Computed values

| compound | space group | theory | result |
|---|---|---|---|
| ZrPd2Cd | Fm-3m, #225 | r2SCAN | permittivity at 633 nm (ε1) 3.5; permittivity at 633 nm (ε2) 8.6 |
| Ba3Al3As5 | R-3c, #167 | HSE06 | calculated least direct gap 1.99 eV; calculated band gap with spin-orbit coupling 1.94 eV |